First-principles data

DFT (PBE) gives a (11$\bar{2}$0)-oriented surface of SnPbGe$_{2}$ (P3m1) (8.9 Å thick) a mean nearest-neighbor separation of 2.702 Å, a height difference between the highest and lowest nuclei in the film of 7.369 Å and a separation of the closest pair of atoms of 2.662 Å.

DFT (PBEsol) predicts that a neutral aluminum-site vacancy (site 1 of 2) in GaAl$_{2}$As$_{3}$ (P3m1) (+1% equibiaxial strain in (0001) ∥ cubic {111}, supercell size: 54 atoms) has an average nearest-neighbor outward relaxation at the defect site of -0.191 Å and a maximum host-atom displacement of 0.343 Å.

DFT (r2SCAN) gives a neutral indium-site vacancy in InGaNAs (R3m) (28-atom simulation cell, with respect to the elemental phases) (remark: doubtful: it includes the strain energy of another functional's geometry) a defect formation energy of 3.85 eV.

In the lab, GaP (cubic, F-43m) shows an electron affinity of 4 eV. DFT-LDA gives a (0001)-oriented surface of gallium phosphide (R$\bar{3}$m) (6.4 Å thick) an EA of 3.70 eV.